We ran r²SCAN on Sb segregant at the Ti-terminated Mo(110)/TiN(111) coincidence interface (A = 0.98 nm² per solute, coincidence lattice of 14:13 surface meshes, azimuthal rotation 0.8°, TiN strained by 0.2% and -2.7%) (remark: not checked against measurements; an idealized interface, with no sites tried inside the TiN) and found that its free-surface segregation energy of a solute from a substitutional site in bulk Mo to the TiN fracture surface (negative if bound) is -2.71 eV. When As at the Σ3 (112)[1-10] symmetric tilt grain boundary in bcc Mo (one solute atom per 0.73 nm²) is calculated with r²SCAN (remark: not checked against measurements), the free surface segregation energy E_seg (bulk Mo substitutional reference, most stable site on either fracture surface, exothermic negative) is -2.88 eV.